Crystal & Functional & Theoretical minimum direct energy gap [eV] \\
\hline
Dion–Jacobson layered perovskite RbCa$_{2}$Nb$_{3}$O$_{10}$ & r2SCAN meta-GGA & 2.532 \\